cubic AlGeLaO6Sr(211) surface (space group F-43m) / r2SCAN meta-GGA (remark: may be polar) / surface formation energy: 2.42 J m⁻²
triclinic O40Sn4Ti15W(101) surface (space group P1) / r2SCAN meta-GGA / surface formation energy: 1.07 J m⁻²
triclinic Cd10GdNaO8S4 (space group P1) / r2SCAN meta-GGA / elastic shear modulus: 14 GPa / modulus of elasticity in tension: 40 GPa
cubic Hf3LiN4 (space group Pm-3m) / r2SCAN meta-GGA / bulk modulus: 256 GPa
Ir2GeSb (space group P21/m), (001) surface / r2SCAN meta-GGA / surface formation energy: 1.18 J m⁻²
monoclinic CsGaGeO6Ti (space group C2) / derived from HSE06, and from the study of self-trapping (r2SCAN, with the carrier's self-interaction removed), with any spin-orbit correction / calculated Eg (incl. any SOC shift) − small electron polaron level depth: 3.48 eV
rhombohedral Al14As27Ga13Ge2 (space group R3) / r2SCANh / ΔEf: -0.53 eV/atom
rhombohedral LaO6ScSiSr (space group R3), H(i) / r2SCAN meta-GGA / interstitial hydrogen binding energy: -3.22 eV / partial atomic volume of a single added H atom: 4.8 Å3 / change in total cell magnetisation on addition of one hydrogen atom: 1 μ_B
triclinic Cs2Ge5La3Se7Y3 (space group P1) / r2SCAN meta-GGA / density: 4.95 g/cm3 / E_hull (compound itself excluded from the hull): 151 meV/atom / cohesive energy of the solid: 4.60 eV/atom / N(EF): 0.15 per eV per atom
HfTi4O10 (space group P42/mnm) / r2SCAN meta-GGA / net magnetic moment μ: 0.00 Bohr magnetons per atom
trigonal CaMg3Te4 (space group P-3m1) / r2SCAN+rVV10 / elastic shear modulus: 7 GPa / modulus of elasticity in tension: 20 GPa
hexagonal GaIr3Si2Zr3 (space group P-62m) / DFT (PBEsol) / elastic shear modulus: 107 GPa / modulus of elasticity in tension: 276 GPa